Simulation summary

## HfTe2, sheet
PBE+D3(BJ) results
WF: 4.70 eV